crystal  space group  system  functional  remark  result
ScCuIn  P6₃/mmc  V_Cu[0] center, 36 atoms/cell  BEEF-vdW  -  density of states within about 0.4 eV of the Fermi level 0.748 states/eV per atom
Sn5S8Se2  C2/m  sheet, 2 layers  r2SCAN+D3(BJ)  -  electron affinity 5.19 eV
Mn₂HfSnO₆  R3  -  SOGGA  -  largest spin moment on one atom 4.372 μB
CaRu₂As₂  I4/mmm  -  HSE12  -  calculated band gap 0.00 eV
zinc-blende gallium nitride  F4̄3m  Ag_Ga center, 1 out of 16  GGA-PBEsol  -  substitution energy 5.66 eV
LaY₃As₄  Cmmm  V_Y[0] center (site 1 of 2), relative to the pure elements, supercell of 48 atoms  HSE  doubtful: it includes the strain energy of another functional's geometry  defect formation energy 7.48 eV
Ti4Fe5Ga  P4/mmm  (110) surface, 4.1 Å film  GGA-PBEsol  doubtful  work function 4.33 eV
(101)-oriented BaBiS₂F surface  P4/nmm  thickness t = 11.8 Å  HISS  -  calculated smallest direct gap 1.071 eV